Simulation summary

Formula, Case, Theory, Remark, Result
Si3Ge in the P-4m2 structure with 12.5% As occupancy of the Ge sublattice (1.5×10²¹ cm⁻³), "ordered alloy, periodic array of neutral dopants, at the undoped r2SCAN lattice, no spin-orbit coupling", LAK on r²SCAN geometries, not checked against measurements, number of free electrons per dopant 1
gas-phase protolysis MoH2Cp2 + HCOOH → MoH(HCOO)Cp2 + H2, -, PBE0-D3(BJ)//ωB97X-D3(BJ), the same calculation in ωB97M-V missed its lab check on activation energies, "activation enthalpy at 298 K (from separated reactants, singlet path) 137.9 kJ/mol"
bare Cu(111), "reaction Ru(tmm)(CO)3 → Ru(tmm)(CO)2* + CO* (Ru(tmm)(CO)3 = tricarbonyl(trimethylenemethane)ruthenium) at a full inhibitor layer of 2,2,6,6-tetramethyl-3,5-heptanedione (enol) (bound by Hthd → C11H19O2* + ½ H2; 1.3 per nm²), less one molecule per cell,, 1.48 nm² cell, gas at 10 Pa", transition-state theory on r²SCAN+rVV10, "not checked against measurements; an unconfirmed saddle; the inhibitors move aside, over an unknown barrier; with estimated vibrations", "Arrhenius activation energy of the reaction from the adsorbed state (250 °C) 0.47 eV; log10 of the prefactor of the reaction from the adsorbed state in s⁻¹ (250 °C) 13.1; log10 of the rate constant of the reaction from the adsorbed state in s⁻¹ (250 °C) 8.6; log10 of the reverse rate constant in s⁻¹ (250 °C) 4.1; log10 of the forward rate per site in s⁻¹, ignoring the reverse reaction (250 °C) 4.2"
pristine TiN(100), "MoF6 adsorbed on a full inhibitor layer of butylphosphonic acid (bound by BuPO3H2 → PC4H10O3* + ½ H2; 5.6 per nm²), 1.78 nm² cell, gas at 10 Pa", transition-state theory on rev-vdW-DF2//r²SCAN+rVV10, "not checked against measurements; the adsorbed precursor is ionized, so this holds only at about one per cell; with estimated vibrations", "log10 of the equilibrium fractional coverage by the intact molecule, ignoring reactions (400 °C) -5.1"
low-density amorphous structure of InGaZnO4 at 5.53 grams per cubic centimetre, "O atom (bonded to 1 In and 2 Ga at 1.84 to 2.26 Å), defect-free, quenched sample 1", DFT (r2SCAN), such values missed their lab check; a learned potential made the glass, quadrupole coupling C_Q of ¹⁷O 4.97 MHz; field-gradient asymmetry η 0.79
hydroxylated wurtzite ZnO(0001) (5.6 bridging OH/nm²), "surface Zn atom (bonded to 3 O; 1.5 Å below the adsorbate-free surface's top heavy atom) beside reacted AlMe2Cl (split into C2H6Al (on O) and Cl (on Zn)), coverage 0.92 per nm²", r²SCAN+rVV10, the slab has an unscreened polarization field; other products may be lower, shortest bond length Zn-O 1.92 Å; longest bond length Zn-O 1.95 Å
ThCr2Si2-type As2BaRh2, r2SCAN structure, r²SCAN + spin-orbit coupling + Boltzmann transport with a constant relaxation time, the same calculation in r2SCAN missed its lab check on Hall coefficients for a constant mean free path; the mean Hall coefficient's sign depends on the scattering that is assumed, ordinary weak-field Hall coefficient at 295 K (negative if electron-like) (field along a) 0.224 ×10⁻¹⁰ m³/C; ordinary weak-field Hall coefficient at 295 K (negative if electron-like) (field along c) 0.167 ×10⁻¹⁰ m³/C; ordinary weak-field Hall coefficient at 295 K (negative if electron-like) (averaged over directions) 0.205 ×10⁻¹⁰ m³/C
Si, "In_Si center, charge 0, spin 1/2, about Cs symmetry, nucleus: Si with 3 Si at 2.33 to 2.35 Å and 1 In at 2.53 Å, 4.13 Å from the atom with the most spin, mean of 2 alike", hybrid DFT (HSE06), the cell is far too small for this state, net spin on the atom (in its Voronoi cell) 0.026 electrons; net p spin on the atom (in its PAW sphere) 0.011 electrons; net d spin on the atom (in its PAW sphere) 0.001 electrons
"ferroelectric orthorhombic phase of HfO2 with 75% Zr on cation sites, the dopants filling neighbouring cation layers perpendicular to [100] one after another", "stress-free, Zr24Hf8O64 cell", DFT (r2SCAN), -, calculated band gap (counting any defect levels) 4.48 eV
"layered hexagonal GaN doped with 16.7 cat% Lu, held flat", "clamped to the wurtzite phase's (0001) plane at +1% biaxial strain, one quasi-random Ga40Lu8N48 cell", HSE06 on r²SCAN+rVV10 geometries, not checked against measurements, energy relative to the wurtzite film 416.7 meV per formula unit
rutile modification of TiO2, "(100) film clamped to the lattice of RuO2, space group Pnn2", r²SCAN+rVV10, not checked against measurements, strain energy relative to the stress-free cell 87.1 meV per formula unit; mean in-plane stress (positive if tensile) 5.9 GPa; strain imposed on the film's plane through the basal lattice constant (positive if tensile) -2.57 %; strain imposed on the film's plane through lattice constant c (positive if tensile) 5.26 %
interstitial oxygen near the interface between amorphous Al2O3 and the underlying amorphous InGa3Zn2O8, "6.4 Å into the amorphous InGa3Zn2O8 from interface 2, bonded to 1 O at charge +2, bonded to 1 Ga + 2 In + 1 Zn at charge -2, Fermi level at the VBM of amorphous InGa3Zn2O8, against O2 molecules", DFT (r2SCAN), one site in one model; the defect moves or rebonds away from this site; not checked against measurements, formation energy (charge 0) 0.79 eV; formation energy (charge -1) 1.71 eV; formation energy (charge -2) 2.02 eV
gas-phase ion-pair formation e⁻ + ScHEt2 → ScHEt⁺ + C2H5⁻ + e⁻, -, CCSD(T)//ωB97X-D3(BJ), not checked against measurements, thermochemical threshold energy at 0 K 9.14 eV
4-layer stack of BN in Ab Ca Bc Cb stacking, "sites lettered from the bottom, anions in capitals", r²SCAN+rVV10, not checked against measurements, interlayer binding energy (per interface) 21.19 meV/Å²; electrostatic potential step (vacuum above minus below) -243.6 mV; out-of-plane 2D polarization (positive upward) -2.157 pC/m
the reaction CH2CHCHCO* → CH2CHCH* + CO* on Ir(211), -, optB88-vdW//rev-vdW-DF2, the same calculation in rev-vdW-DF2 missed its lab check; the saddle is mainly another motion than the bond's breaking, activation barrier from the adsorbed reactant 0.28 eV; energy of the transition state relative to the gas-phase reactant -3.15 eV
pair of neutral Ar and Sr atoms in vacuum, "lowest electronic state found, relative to the separate atoms", scalar-relativistic MP2, not checked against measurements, interaction energy (0.9 Å apart) 209.5 eV; interaction energy (1 Å apart) 141.9 eV; interaction energy (1.2 Å apart) 70.27 eV; interaction energy (1.3 Å apart) 49.90 eV; interaction energy (1.4 Å apart) 35.76 eV; interaction energy (1.5 Å apart) 25.79 eV
amorphous Si3N4 with 4.3 F and 4.3 NH per nm², "band of the antisymmetric Si-N stretch of NH bonded to two Si (mixed with the bend of NH bonded to two Si; one mode per cell), 1.2 nm² cell", DFT-PBEsol, "not checked against measurements; one small patch, and a learned potential made the glass", "infrared intensity (per cell, field normal to the surface) 0.2 km/mol"
gas-phase dissociation HfCpBr⁺ → HfBr + Cp⁺, -, ωB97M-V//ωB97X-D3(BJ), not checked against measurements, dissociation energy at 0 K 6.47 eV
"*SiBr4 → *SiBr3 + *Br on t-MoSi2(112) (tetragonal phase, Si-terminated)", -, rev-vdW-DF2, -, Si-Br distance in the transition state (breaking bond) 2.29 Å; magnitude of the transition state's imaginary frequency (rigid slab) 90 cm-1; net Bader charge on the adsorbate in the transition state -0.48 e; zero-point correction to the forward barrier -0.04 eV
gaseous SiCpMe2, name: (cyclopentadienyl)dimethylsilicon, ωB97X-D3(BJ), -, Hirshfeld charge on the Si atom 0.28 e; Hirshfeld charge on the cyclopentadienyl ligand -0.11 e; Hirshfeld charge on each methyl ligand -0.09 e; Hirshfeld spin population on the Si atom 0.73; Hirshfeld spin population on the cyclopentadienyl ligand 0.10; Hirshfeld spin population on each methyl ligand 0.08
gas-phase reaction Si(CH3)3(N(CH3)2) + HOSiH2OSiH2OH → Si(CH3)3(OSiH2OSiH2OH) + HN(CH3)2, path: proton relay through the neighboring OH; second reactant: a molecular model of a pair of neighbouring silanols; surface modeled: silica, PW6B95-D3(BJ) on a saddle from the learned potential OrbMol-v2, not checked against measurements; DFT didn't confirm this saddle; the direct proton transfer may be lower, transition-state electronic energy relative to the separated reactants (singlet path) 21.4 kJ/mol
"wurtzite GaN with 50% Sc on the cation sublattice, the Sc atoms filling neighboring basal planes in turn", "stress-free, Ga24Sc24N48 cell, single domain", hybrid DFT (HSE06), not checked against measurements, "piezoelectric constant e33 1.18 C/m²; piezoelectric constant e31 -0.36 C/m²; piezoelectric constant e15 -0.29 C/m²; piezoelectric constant e31,f of a clamped film -0.92 C/m²"
rutile O2Sn, "Nb_Sn center, charge +1, no free-carrier scattering, 1e20 defects/cm³, averaged over directions", PBEsol (partly with r²SCAN force constants) + T-matrix and Boltzmann transport, the same calculation in r2SCAN missed its lab check on dopants that give free carriers; the change in the bonds probably reaches beyond the atoms calculated, lattice thermal conductivity at 300 K (with only the defect's mass change) 37.6 W/(m K)
pair of neutral Tc and Ru atoms in vacuum, "lowest electronic state found, spin-unrestricted", scalar-relativistic Hartree-Fock, unlike r2SCAN's, net number of unpaired spins (0.4 Å apart) 3; net number of unpaired spins (0.45 Å apart) 3; net number of unpaired spins (0.8 Å apart) 5; net number of unpaired spins (0.9 Å apart) 5; net number of unpaired spins (1.1 Å apart) 5; net number of unpaired spins (1.2 Å apart) 5
an isolated pair of neutral Cu atoms, "lowest electronic state found, head-on collision, by centre-of-mass energy", scalar-relativistic ωB97M-V, not checked against measurements, distance of closest approach (at 1 eV) 1.692 Å; distance of closest approach (at 3 eV) 1.600 Å; distance of closest approach (at 10 eV) 1.427 Å; distance of closest approach (at 30 eV) 1.222 Å; distance of closest approach (at 100 eV) 0.976 Å; distance of closest approach (at 300 eV) 0.760 Å
gaseous Cu(vtms), name: (vinyltrimethylsilane)copper, CCSD(T)//ωB97X-D3(BJ), not checked against measurements, vertical ionization energy 5.92 eV; adiabatic ionization energy (the cation is rearranged) 5.36 eV; vertical electron affinity 0.49 eV; adiabatic electron affinity (the anion is in loosely held pieces) 1.03 eV; anion vertical detachment energy (the anion is in loosely held pieces) 1.45 eV
intermediate in the aqueous cleavage of the Si-H bond of Si(GeH3)2F-H (a cluster model of SiGe) by HF, "3 further explicit waters, etchant at 1 mol/L, associative path; at this point: adduct", ωB97M-V/SMD//B3LYP-D4, -, Si-H Wiberg bond order (bond to the leaving group) 0.91; intrinsic atomic orbital charge on the central Si 0.88 e; intrinsic atomic orbital charge on the leaving H -0.17 e
"Ta-terminated rock-salt TaN(111), 11 atomic planes thick, sandwiched between CsCl-type NiAl(110)", "listed from the bottom up, matched at 8:11:8 surface cells, strained by up to 2.4%, each crystal's close-packed rows turned from the last one's by 8° then 8°", DFT (r2SCAN), an idealized interface; a layer is distorted or partly rebuilt; a lower structure may exist, interlayer spacing (between the lower NiAl and the TaN) 2.28 Å; shortest Al-N distance (between the lower NiAl and the TaN) 3.56 Å; shortest Al-Ta distance (between the lower NiAl and the TaN) 2.64 Å; shortest Ni-N distance (between the lower NiAl and the TaN) 3.44 Å; shortest Ni-Ta distance (between the lower NiAl and the TaN) 2.48 Å
reactant complex of the gas-phase reaction Si(CH3)3(NHSi(CH3)3) + Si(OH)2(OSiH3)2 → Si(CH3)3(OSi(OH)(OSiH3)2) + Si(CH3)3(NH2), singlet; second reactant: a molecular model of a geminal silanol; surface modeled: silica, ωB97X-D3(BJ), -, H-N distance (bond that the reaction forms) 1.83 Å; H-N Mayer bond order (bond that the reaction forms) 0.11
substitutional fluorine impurity (F_O) in amorphous In-Ga-Zn-O of composition In:Ga:Zn = 2:1:1, "at an O site originally bonded to Zn at 1.99 Å, Zn at 2.02 Å, In at 2.15 Å, In at 2.17 Å, Fermi level at the conduction band minimum, against ½F2 and ½O2", hybrid DFT (HSE06), a learned potential made the glass; not checked against measurements; one site in one model; includes a lasting rearrangement of the glass, formation energy (charge -1) -0.31 eV
the gas-phase dissociative ionization e⁻ + Zn(EtCp)2 → Zn(EtCp) + EtCp⁺ + 2 e⁻, -, PBE0-D3(BJ)//ωB97X-D3(BJ), not checked against measurements; a ground state's spin is unsure, thermochemical threshold energy at 0 K 10.29 eV
RuCl⁺ formation from gas-phase RuHCl (e⁻ + RuHCl → RuCl⁺ + H + 2e⁻), -, B2GP-PLYP-D3(BJ)//ωB97X-D3(BJ), not checked against measurements; a ground state's spin is unsure, thermochemical threshold energy at 0 K 10.47 eV